Q: What does DFT (PBE) give for O3Sc4Se3 (space group R32, rhombohedral)?
A: The crystallographic density Dx is 4.429 g cm⁻³, the mean distance to the closest neighbouring atom is 2.310 Å, the lattice parameter a is 5.966 Å, the c-axis length is 16.96 Å and the average distance between Se and its 4 nearest neighbours is 2.675 Å.